DFT results

- Y₆Cu₆In₂Ge (yttrium copper indium germanide) in C2/m: DFT (r2SCAN) density 6.484 g/cm³, mean distance to the nearest neighbour 2.692 Å, lattice constant a 8.389 Å, lattice constant b 13.68 Å, lattice constant c 5.529 Å, β of the conventional cell 100.7 °
- Pb₈Se₅S in C2/m: DFT (PBEsol) density 8.723 g/cm³, mean distance to the nearest neighbour 2.962 Å, lattice constant a 27.75 Å, lattice constant b 4.074 Å, lattice constant c 7.045 Å, β of the conventional cell 94.86 °
- Hg4SSe3 in Amm2: DFT (r2SCAN) density 7.726 g/cm³, mean distance to the nearest neighbour 2.626 Å, lattice constant a 4.331 Å, lattice constant b 8.675 Å, lattice constant c 12.26 Å, mean distance from Hg to its 4 nearest neighbours 2.655 Å
- TiPtS₄ (titanium platinum sulfide) in I4₁md: DFT (r2SCAN) density 5.388 g/cm³, mean distance to the nearest neighbour 2.350 Å, lattice constant a 7.950 Å, lattice constant c 7.241 Å, mean distance from S to its 3 nearest neighbours 2.399 Å
- Cr-Mo-Pt-Pd compound CrMoPt₂Pd₂ in Pmm2: DFT (PBEsol) density 14.70 g/cm³, mean distance to the nearest neighbour 2.663 Å, lattice constant a 2.708 Å, lattice constant b 3.852 Å, lattice constant c 16.26 Å, mean distance from Cr to its 12 nearest neighbours 2.694 Å
- InSb₂ (indium antimonide) in P6/mmm: DFT (r2SCAN) density 7.105 g/cm³, mean distance to the nearest neighbour 3.115 Å, mean distance from Sb to its 11 nearest neighbours 3.393 Å
- Cs₂N₃Cl in P4/mbm: hybrid DFT (HSE06) density 3.505 g/cm³, mean distance to the nearest neighbour 2.291 Å, lattice constant a 6.284 Å, lattice constant c 8.237 Å, mean distance from Cl to its 18 nearest neighbours 4.048 Å
- Co-Pt-Ni-Rh compound Co₄Pt₄NiRh₅ in Pm: DFT (PBEsol) density 14.40 g/cm³, mean distance to the nearest neighbour 2.566 Å, lattice constant a 4.609 Å, lattice constant b 2.660 Å, lattice constant c 15.03 Å, β of the conventional cell 95.88 °
- Sr₂BiSbO₄BrCl in Pm: hybrid DFT (HSE06) density 5.082 g/cm³, mean distance to the nearest neighbour 2.326 Å, lattice constant a 7.016 Å, lattice constant b 4.212 Å, lattice constant c 7.815 Å, β of the conventional cell 104.1 °
- CoPtNiCuAl₄ in I4mm: DFT (r2SCAN) density 7.909 g/cm³, mean distance to the nearest neighbour 2.524 Å, lattice constant a 4.156 Å, lattice constant c 23.54 Å, mean distance from Co to its 8 nearest neighbours 2.564 Å, mean distance from Pt to its 8 nearest neighbours 2.564 Å
- TaNbSnTe₆ (tantalum niobium tin telluride) in Cm: r2SCAN+rVV10 density 7.336 g/cm³, mean distance to the nearest neighbour 2.818 Å, lattice constant a 17.82 Å, lattice constant b 3.755 Å, lattice constant c 8.130 Å, β of the conventional cell 105.4 °
- Mn₂SiGe in P2₁: DFT (PBEsol) density 7.398 g/cm³, mean distance to the nearest neighbour 2.305 Å, mean distance from Si to its 13 nearest neighbours 2.611 Å, mean distance from Ge to its 13 nearest neighbours 2.624 Å